Simulation summary

r2SCAN predicts that ScNb4Mn5 in P4/mmm has a resistivity–mean free path product along the worst axis of 41.9 ×10⁻¹⁶ Ω m² and a current spin polarisation P of 9 %. r²SCAN+rVV10 predicts that ScSeTe in Cmcm has a resistivity–mean free path product along the worst axis of 150 ×10⁻¹⁶ Ω m². r2SCAN gives Ag5Sb4 in I4/mmm a resistivity–mean free path product along the worst axis of 17.9 ×10⁻¹⁶ Ω m². r2SCAN predicts that Si2Sn2Y3 in C2/m has a resistivity–mean free path product along the worst axis of 27.8 ×10⁻¹⁶ Ω m².